Q: What does r2SCAN+SOC give for orthorhombic TiRu₂IrAl₂ (Cmmm, #65)?
A: The volume is 13.7 Å³ per atom.